Simulation summary

* (110) Mo3Nb2 surface (space group C2/m, no. 12), 12.7 Å thin film: GGA-PBEsol density of states within about 0.2 eV of the Fermi level 0.785 states/eV per atom
* Ag (space group R-3m), (0001) surface, 7.0 Å film: SCC-DFTB (tight binding) density of states within about 0.2 eV of the Fermi level 0.380 states/eV per atom
* Ru2P (diruthenium phosphide) (space group Fm-3m, no. 225): r²SCAN+rVV10 density of states within about 0.2 eV of the Fermi level 1.231 states/eV per atom, mean Fermi velocity 4.949 10⁵ m/s
* CuNiCo (space group P3m1, no. 156): GGA-PBEsol density of states within about 0.2 eV of the Fermi level 1.041 states/eV per atom, mean Fermi velocity 3.120 10⁵ m/s, spin polarisation near the Fermi level -67.33 %, largest spin moment on one atom 1.701 μB
* (11-20) RuMo surface (space group P-6m2, no. 187), 8.2 Å thin film: DFT-LDA density of states within about 0.2 eV of the Fermi level 0.986 states/eV per atom
* (010) ordered Sn0.5Ge0.25Si0.25 surface (space group Cm, no. 8), 11.0 Å thin film: r²SCAN+rVV10 (remark: doubtful) density of states within about 0.2 eV of the Fermi level 0.314 states/eV per atom
* (110) tetragonal lanthanum dicarbide surface, 14.0 Å thin film: GGA-PBE density of states within about 0.2 eV of the Fermi level 0.329 states/eV per atom
* HfCoNiSi2 (space group I-4m2), (100) surface, 3.7 Å film: GGA-PBE density of states within about 0.2 eV of the Fermi level 0.574 states/eV per atom